HSE06 run on TlLuSe2 [P63/mmc] finished: calculated minimum direct band gap = 2.72 eV